First-principles data

compound  system  theory  remark  result
wz-AlN:Ca,Zr with 4.17% Ca and 4.17% Zr as percentages of all cation sites  fully relaxed Al44Ca2Zr2N48 supercell, one special quasi-random structure  hybrid DFT (HSE06)  not checked against measurements  a 3.157 Å; unit-cell dimension along the c axis 5.002 Å
Hf-substituted perovskite SrTiO3 (1 Hf on Ti sites per 4 formula units)  (110) film, +2% epitaxial strain, P1 structure, pseudocubic cell with a ≤ b  DFT (PBEsol)  not checked against measurements; for one orientation of the dopants  lattice constant a 3.949 Å; cell parameter along the b axis 3.955 Å; length of lattice vector c 4.021 Å; cell volume divided by the number of formula units 62.77 Å^3; mean angle subtended at a shared anion by adjacent octahedral cations 166.4 °; largest departure of a unit-cell angle from 90° 2.0 °
wz-GaN:Zn,Nb with 25% Zn and 12.5% Nb as percentages of all cation sites  fully relaxed Ga30Zn12Nb6N48 supercell, one special quasi-random structure  DFT (LDA)  not checked against measurements  a 3.204 Å; unit-cell dimension along the c axis 5.173 Å
B-doped wurtzite Al0.67Sc0.33N with B on 8.33% of cation sites  (0001) film, in-plane biaxial strain +3%, a single quasi-random Al28Sc16B4N48 configuration  DFT (r2SCAN)  not checked against measurements  a 3.345 Å; unit-cell dimension along the c axis 4.742 Å